[GGA-PBEsol] antifluorite disodium selenide: longitudinal wave speed c_L in a polycrystal = 4.173 km s⁻¹, transverse elastic wave velocity in the polycrystal = 2.414 km s⁻¹, Debye temperature from elastic constants = 269.8 K